DFT results

## TS geometry for migration of atomic oxygen into Ru(0001), most weakly bound O adatom at a coverage of 10.5 atoms/nm² (6 per cell), the rest remaining adsorbed, between its most stable surface site and its most stable subsurface site within 2.15 Å of the surface
rev-vdW-DF2 results
height of the oxygen atom over the uppermost atoms of the pristine surface: -0.14 Å
distance from the oxygen atom to its nearest ruthenium neighbor: 1.94 Å
d(O–O) to the nearest other atom of the adlayer: 2.62 Å
QTAIM charge of O: -0.91 e

## TS for O penetration into the Al/Ni-terminated NiAl(110) surface, most weakly bound O adatom at a coverage of 5.7 atoms/nm² (4 per cell), the rest remaining adsorbed, between its most stable surface site and its most stable subsurface site within 2.15 Å of the surface
rev-vdW-DF2 results
remark: the saddle leads to a state with another adatom moved
height of the oxygen atom over the uppermost atoms of the pristine surface: -0.44 Å
distance from the oxygen atom to its nearest aluminum neighbor: 1.81 Å
distance from the oxygen atom to its nearest nickel neighbor: 1.92 Å
d(O–O) to the nearest other atom of the adlayer: 2.59 Å